Ir3Te5Se in Cm was studied in DFT-PBE, where its density of states within about 0.2 eV of the Fermi level equals 0.199 states/eV per atom. Ru2IrNi in P2/m was studied in DFT (LDA), where its density of states within about 0.2 eV of the Fermi level equals 1.192 states/eV per atom and its mean Fermi velocity equals 3.964 10⁵ m/s. La3ScGe3 in P-6m2 (at 4.5 GPa) was studied in DFT (LDA) (remark: doubtful), where its density of states within about 0.2 eV of the Fermi level equals 0.549 states/eV per atom. Within DFT-PBE, TiNb2CN2 in I4mm (+1.6% uniaxial strain along [001]) is found to have a density of states within about 0.2 eV of the Fermi level of 0.406 states/eV per atom, an energy relative to the unstrained cell of 4.178 meV/atom and a uniaxial stress, positive in tension of 7.500 GPa.